r²SCAN+rVV10 run on polar orthorhombic (Pca21) ZrO2 with Sn on 18.8% of the cation sites, stress-free, one quasi-random Zr26Sn6O64 cell, uniform polarization reversal with oxygen crossing the cation planes, through Pbcm (remark: this method missed its lab check; real films switch at far lower fields) finished: forward intrinsic coercive field (maximum-slope estimate from the switching path) = 12.9 MV/cm, intrinsic Ec from the steepest slope of the path (backward) = 13.0 MV/cm
r²SCAN+rVV10 run on polar orthorhombic (Pca21) Hf0.25Zr0.75O2 with uncompensated vacancies on 6.25% of the O sites, stress-free, one quasi-random Zr24Hf8O60 cell, uniform polarization reversal with oxygen crossing the cation planes, through Pbcm (remark: this method missed its lab check; real films switch at far lower fields) finished: forward intrinsic coercive field (maximum-slope estimate from the switching path) = 12.1 MV/cm, intrinsic Ec from the steepest slope of the path (backward) = 11.2 MV/cm
DFT (PBEsol) run on wurtzite AlN doped with 16.7% B on the cation sites, (0001) film, -1% biaxial strain, Al₄₀B₈N₄₈ SQS cell, homogeneous polarization switching via the h-BN-like structure (remark: the same calculation in r2SCAN+rVV10 missed its lab check; real films switch at far lower fields) finished: forward intrinsic coercive field (maximum-slope estimate from the switching path) = 40.0 MV/cm, intrinsic Ec from the steepest slope of the path (backward) = 39.5 MV/cm
r2SCAN meta-GGA run on polar orthorhombic (Pca21) Hf₀.₅Zr₀.₅O₂ with Ce on 6.25% of the cation sites, (001) thin film, in-plane biaxial strain -2%, one Hf₁₅Zr₁₅Ce₂O₆₄ quasirandom supercell, homogeneous ferroelectric switching along the Pbcm path in which O²⁻ penetrates the cation planes (remark: the same calculation in r2SCAN+rVV10 missed its lab check; real films switch at far lower fields) finished: forward intrinsic coercive field (maximum-slope estimate from the switching path) = 18.5 MV/cm, intrinsic Ec from the steepest slope of the path (backward) = 18.5 MV/cm
r²SCAN+rVV10 run on Al/Nb co-substituted Pca2₁ HfO₂ (Al on 12.5% of cation sites, Nb on 12.5% of cation sites), fully relaxed, one Hf₂₄Al₄Nb₄O₆₄ SQS, uniform shift-across (SA) switching path through Pbcm, O passing through the cation planes (remark: this method missed its lab check; real films switch at far lower fields) finished: forward intrinsic coercive field (maximum-slope estimate from the switching path) = 15.9 MV/cm, intrinsic Ec from the steepest slope of the path (backward) = 18.6 MV/cm
r²SCAN+rVV10 run on polar orthorhombic (Pca21) ZrO2 with Gd on 3.12% of the cation sites and Ta on 3.12% of the cation sites, stress-free, one quasi-random Zr30GdTaO64 cell, uniform polarization reversal with the polar and spacer layers swapping roles (remark: this method missed its lab check; another path to the same state is lower; real films switch at far lower fields) finished: forward intrinsic coercive field (maximum-slope estimate from the switching path) = 15.2 MV/cm, intrinsic Ec from the steepest slope of the path (backward) = 14.6 MV/cm
DFT-LDA run on polar orthorhombic (Pca21) HfO2 with Ca on 3.12% of the cation sites and compensating vacancies on 1.56% of the O sites, (001) film at +1% biaxial strain, one quasi-random Hf31CaO63 cell, uniform polarization reversal with the polar and spacer layers swapping roles (remark: the same calculation in r2SCAN+rVV10 missed its lab check; real films switch at far lower fields) finished: forward intrinsic coercive field (maximum-slope estimate from the switching path) = 26.0 MV/cm, intrinsic Ec from the steepest slope of the path (backward) = 17.4 MV/cm
r2SCAN meta-GGA run on La-substituted polar orthorhombic Hf₀.₅Zr₀.₅O₂ with La on 6.25% of cation sites and 1.56% of the O sites vacant to compensate it, (111) thin film, in-plane biaxial strain -3%, one Hf₁₅Zr₁₅La₂O₆₃ quasirandom supercell, homogeneous ferroelectric switching along the Pbcm path in which O²⁻ penetrates the cation planes (remark: the same calculation in r2SCAN+rVV10 missed its lab check; real films switch at far lower fields) finished: forward intrinsic coercive field (maximum-slope estimate from the switching path) = 14.6 MV/cm, intrinsic Ec from the steepest slope of the path (backward) = 14.7 MV/cm
r2SCAN meta-GGA run on polar orthorhombic (Pca21) Hf₀.₅Zr₀.₅O₂ with Te on 3.12% of the cation sites, fully relaxed, one Zr₁₆Hf₁₅TeO₆₄ SQS, uniform shift-across (SA) switching path through Pbcm, O passing through the cation planes (remark: the same calculation in r2SCAN+rVV10 missed its lab check; real films switch at far lower fields) finished: forward intrinsic coercive field (maximum-slope estimate from the switching path) = 17.1 MV/cm, intrinsic Ec from the steepest slope of the path (backward) = 17.7 MV/cm
r2SCAN meta-GGA run on orthorhombic Pca2_1 HfO₂ with La and Sc on 3.12% and 3.12% of the cation sites and compensating V_O on 1.56% of the O sites, stress-free cell, one SQS of composition Hf₃₀LaScO₆₃, uniform +P to -P reversal, polar ↔ spacer layers (remark: the same calculation in r2SCAN+rVV10 missed its lab check; another path to the same state is lower; real films switch at far lower fields) finished: forward intrinsic coercive field (maximum-slope estimate from the switching path) = 14.0 MV/cm, intrinsic Ec from the steepest slope of the path (backward) = 12.3 MV/cm
DFT-LDA run on Ba-substituted polar orthorhombic HfO₂ with Ba on 3.12% of cation sites and 1.56% of the O sites vacant to compensate it, (111) thin film, in-plane biaxial strain +1%, one Hf₃₁BaO₆₃ quasirandom supercell, homogeneous ferroelectric switching along the Pbcm path in which O²⁻ penetrates the cation planes (remark: the same calculation in r2SCAN+rVV10 missed its lab check; real films switch at far lower fields) finished: forward intrinsic coercive field (maximum-slope estimate from the switching path) = 21.3 MV/cm, intrinsic Ec from the steepest slope of the path (backward) = 19.1 MV/cm
r2SCAN meta-GGA run on Co-substituted polar orthorhombic Hf₀.₅Zr₀.₅O₂ with Co on 6.25% of cation sites and 3.12% of the O sites vacant to compensate it, fully relaxed, one Hf₁₅Zr₁₅Co₂O₆₂ SQS, uniform shift-across (SA) switching path through Pbcm, O passing through the cation planes (remark: the same calculation in r2SCAN+rVV10 missed its lab check; real films switch at far lower fields) finished: forward intrinsic coercive field (maximum-slope estimate from the switching path) = 23.5 MV/cm, intrinsic Ec from the steepest slope of the path (backward) = 12.6 MV/cm
DFT (PBEsol) run on Sc-substituted polar orthorhombic Hf₀.₅Zr₀.₅O₂ with Sc on 6.25% of cation sites and 1.56% of the O sites vacant to compensate it, (111) film, +2% biaxial strain, Hf₁₅Zr₁₅Sc₂O₆₃ SQS cell, homogeneous polarization switching with polar and spacer layers interchanged (remark: the same calculation in r2SCAN+rVV10 missed its lab check; real films switch at far lower fields) finished: forward intrinsic coercive field (maximum-slope estimate from the switching path) = 7.8 MV/cm, intrinsic Ec from the steepest slope of the path (backward) = 7.8 MV/cm
DFT-LDA run on Y-substituted polar orthorhombic ZrO₂ with Y on 6.25% of cation sites and 1.56% of the O sites vacant to compensate it, (001) film, -3% biaxial strain, Zr₃₀Y₂O₆₃ SQS cell, homogeneous polarization switching with polar and spacer layers interchanged (remark: the same calculation in r2SCAN+rVV10 missed its lab check; real films switch at far lower fields) finished: forward intrinsic coercive field (maximum-slope estimate from the switching path) = 13.0 MV/cm, intrinsic Ec from the steepest slope of the path (backward) = 10.9 MV/cm
r²SCAN+rVV10 run on wurtzite AlN with B on 8.33% of the cation sites, (0001) film at +3% biaxial strain, one quasi-random Al44B4N48 cell, uniform polarization reversal through the layered hexagonal structure (remark: this method missed its lab check; real films switch at far lower fields) finished: forward intrinsic coercive field (maximum-slope estimate from the switching path) = 25.2 MV/cm, intrinsic Ec from the steepest slope of the path (backward) = 25.2 MV/cm
DFT (PBEsol) run on Zn-substituted polar orthorhombic ZrO₂ with Zn on 6.25% of cation sites and 3.12% of the O sites vacant to compensate it, zero pressure, single Zr₃₀Zn₂O₆₂ SQS realization, uniform (no nucleation or domain walls) switching through the tetragonal phase (remark: the same calculation in r2SCAN+rVV10 missed its lab check; real films switch at far lower fields) finished: forward intrinsic coercive field (maximum-slope estimate from the switching path) = 6.0 MV/cm, intrinsic Ec from the steepest slope of the path (backward) = 7.7 MV/cm
DFT-LDA run on layer-ordered wurtzite AlN with Y on 8.33% of cation sites, all in every second (0001) cation layer, Al₄₄Y₄N₄₈ cell at zero stress, uniform ferroelectric switching through the h-BN-like structure (remark: the same calculation in r2SCAN+rVV10 missed its lab check; real films switch at far lower fields) finished: forward intrinsic coercive field (maximum-slope estimate from the switching path) = 27.4 MV/cm, intrinsic Ec from the steepest slope of the path (backward) = 27.5 MV/cm
r²SCAN+rVV10 run on wurtzite Al₀.₇₅Sc₀.₂₅N doped with 2.08% La on the cation sites, stress-free, one Al₃₅Sc₁₂LaN₄₈ SQS, homogeneous ferroelectric reversal along the path through the layered-hexagonal nonpolar reference (remark: this method missed its lab check; real films switch at far lower fields) finished: forward intrinsic coercive field (maximum-slope estimate from the switching path) = 19.1 MV/cm, intrinsic Ec from the steepest slope of the path (backward) = 17.8 MV/cm
DFT-LDA run on polar orthorhombic (Pca21) HfO2 with Ce on 25% of the cation sites, stress-free, one quasi-random Hf24Ce8O64 cell, uniform polarization reversal through the tetragonal structure (remark: the same calculation in r2SCAN+rVV10 missed its lab check; the tetragonal structure is distorted; real films switch at far lower fields) finished: forward intrinsic coercive field (maximum-slope estimate from the switching path) = 5.9 MV/cm, intrinsic Ec from the steepest slope of the path (backward) = 5.5 MV/cm
DFT-LDA run on wurtzite AlN co-doped with Be on 4.17% of cation sites and O on 4.17% of anion sites, stress-free, one Al₄₆Be₂N₄₆O₂ SQS, homogeneous ferroelectric reversal along the path through the layered-hexagonal nonpolar reference (remark: the same calculation in r2SCAN+rVV10 missed its lab check; real films switch at far lower fields) finished: forward intrinsic coercive field (maximum-slope estimate from the switching path) = 27.6 MV/cm, intrinsic Ec from the steepest slope of the path (backward) = 28.0 MV/cm
DFT-LDA run on polar orthorhombic (Pca21) ZrO2 with Mn on 9.38% of the cation sites and compensating vacancies on 4.69% of the O sites, stress-free, one quasi-random Zr29Mn3O61 cell, uniform polarization reversal through the tetragonal structure (remark: the same calculation in r2SCAN+rVV10 missed its lab check; a more distorted form of the stress-free polar phase is lower; probably an upper bound; an electronic state is unsure; the tetragonal structure is no minimum here, so the path may pass by others; real films switch at far lower fields) finished: forward intrinsic coercive field (maximum-slope estimate from the switching path) = 7.0 MV/cm, intrinsic Ec from the steepest slope of the path (backward) = 6.3 MV/cm
DFT (PBEsol) run on Sr-substituted polar orthorhombic HfO₂ with Sr on 3.12% of cation sites and 1.56% of the O sites vacant to compensate it, (111) film, +1% biaxial strain, Hf₃₁SrO₆₃ SQS cell, homogeneous polarization switching with polar and spacer layers interchanged (remark: the same calculation in r2SCAN+rVV10 missed its lab check; another path to the same state is lower; real films switch at far lower fields) finished: forward intrinsic coercive field (maximum-slope estimate from the switching path) = 14.0 MV/cm, intrinsic Ec from the steepest slope of the path (backward) = 12.9 MV/cm
r2SCAN meta-GGA run on polar orthorhombic (Pca21) HfO₂ with C on 3.12% of the cation sites, fully relaxed, one Hf₃₁CO₆₄ SQS, uniform shift-across (SA) switching path through Pbcm, O passing through the cation planes (remark: the same calculation in r2SCAN+rVV10 missed its lab check; real films switch at far lower fields) finished: forward intrinsic coercive field (maximum-slope estimate from the switching path) = 22.4 MV/cm, intrinsic Ec from the steepest slope of the path (backward) = 31.5 MV/cm
r2SCAN meta-GGA run on wurtzite Al0.67Sc0.33N with La on 8.33% of the cation sites, (0001) film at 0% biaxial strain, one quasi-random Al28Sc16La4N48 cell, uniform polarization reversal through the layered hexagonal structure (remark: the same calculation in r2SCAN+rVV10 missed its lab check; real films switch at far lower fields) finished: forward intrinsic coercive field (maximum-slope estimate from the switching path) = 26.8 MV/cm, intrinsic Ec from the steepest slope of the path (backward) = 27.4 MV/cm